First-principles data

According to HISS, tetragonal Mo1 Si2 [P4/mmm, no. 123] (on the lattice of MoAl2) has an electronic density of states near the Fermi level (within about 0.2 eV) of 0.531 states/eV per atom.
At the PBEsol level, orthorhombic Br3 Cs1 In1 [Imm2, no. 44] (-4.5% biaxial strain in the (001) plane, other dimensions held) (remark: without LO-TO splitting) shows a highest-frequency Γ mode without LO–TO splitting of 234 cm^-1.
According to r²SCAN+D3(BJ), Ga3TeSe2 [Cm] (+1% biaxial strain in the (001) plane) has a strain energy Es of 1.048 meV atom⁻¹ and a half-trace of the in-plane stress tensor (compression negative) of 0.621 GPa.
According to r2SCAN, monoclinic Ba1 Cd2 Cs2 Se4 [C2/m, no. 12] (+3.6% uniaxial strain along [100], other dimensions held) (remark: without LO-TO splitting) has a highest-frequency Γ mode without LO–TO splitting of 189 cm^-1.
At the PBEsol level, trigonal Ga2 La1 Ni2 Sc1 [P-3m1, no. 164] (on the lattice of LaScNi2Sn2) (remark: doubtful: a control may not isolate what it is meant to, or may not be quite as described) shows an electronic density of states near the Fermi level (within about 0.2 eV) of 0.998 states/eV per atom, an unscreened plasma energy averaged over polarisation directions of 3.043 eV, an intraband plasma frequency ωp (E ∥ ab) of 3.319 eV, an intraband plasma frequency ωp (E ∥ c) of 2.397 eV, a ⟨ρλ⟩ (orientational average) of 16.89 10⁻¹⁶ Ω m² and a basal-plane ρλ of 15.60 10⁻¹⁶ Ω m².
At the PET-OMat-S (machine-learned potential) level, orthorhombic ordered Sn0.6Ge0.4 [Imm2, no. 44] (at 1 GPa) (remark: without LO-TO splitting) shows a highest-frequency Γ mode without LO–TO splitting of 225 cm^-1.
According to PBEsol, SnC [Imm2] (remark: without LO-TO splitting) has a highest-frequency Γ mode without LO–TO splitting of 1101 cm^-1.
At the r2SCAN level, tetragonal La1 Pd1 Si2 Zn1 [I-4m2, no. 119] shows a ρ of 6.691 g/cm3, a mean NN distance of 2.609 Å, a cell parameter a of 4.201 Å, a length of lattice vector c of 10.32 Å and an average nearest-neighbor distance at the 5-coordinate Si site of 2.490 Å.